DFT results

With AM05, we obtain for Cu₃AgPb₂Te₆ (P1) (remark: doubtful: it includes the strain energy of another functional's geometry) an E_mix (ref. Cu₂PbTe₃ and Ag₂PbTe₃, both Imm2) of 0.313 meV atom⁻¹.
With AM05, we obtain for CuAg3Pb2Te6 (P1) (remark: doubtful: it includes the strain energy of another functional's geometry) an E_mix (ref. Cu₂PbTe₃ and Ag₂PbTe₃, both Imm2) of -0.515 meV atom⁻¹.